We ran r2SCAN+rVV10 shifted to the HSE06 gap on K3SbTe3 (space group P213) and found that its n(0) is 2.33, its clamped-ion dielectric permittivity ε(∞) is 5.45, its n at 589 nm is 2.68, its photon energy at which the direct absorption coefficient reaches 1 μm⁻¹ is 2.41 eV, its calculated absorption onset energy minus bandgap is 0.01 eV and its photon energy at which the direct absorption coefficient reaches 10 μm⁻¹ is 2.48 eV.
We ran r²SCAN on MnFe₆Co₂ (space group No. 12) and found that its DOS at the Fermi level is 0.63 per eV per atom.
When double perovskite Sr₂HoTaO₆ is calculated with r²SCAN, the elastic stiffness C11 is 251 GPa, the elastic stiffness C12 is 119 GPa, the elastic stiffness C13 is 93.8 GPa, the elastic stiffness C22 is 255 GPa, the elastic stiffness C23 is 84.1 GPa and the elastic stiffness C33 is 281 GPa.
When KSrZnF₆ (space group No. 74) is calculated with r²SCAN, the shortest Zn–F bond length is 1.87 angstrom, the shortest Sr–F bond length is 2.37 angstrom and the shortest K–F bond length is 2.61 angstrom.
We ran r²SCAN on UMn2Si2 (space group I4/mmm) and found that its shortest Si–Si bond length is 2.37 angstrom, its shortest Mn–Si bond length is 2.45 angstrom and its shortest U–Si bond length is 3.07 angstrom.
When CoRuGaGe (space group No. 216) is calculated with r²SCAN, the reflectivity at 450 nm is 50 %, the reflectivity at 550 nm is 50 %, the reflectivity at 633 nm is 53 % and the reflectivity at 650 nm is 53 %.
When CuAmCl₆ (space group No. 12) is calculated with r2SCAN+rVV10, the electron effective mass along [101̄] is 0.87 m_0, the electron effective mass along [101] is 3.2 m_0 and the electron effective mass along [010] is 15 m_0.
When pyrochlore Yb₂Ti₂O₇ is calculated with r²SCAN, the conduction-band effective mass is 18.00 m_0.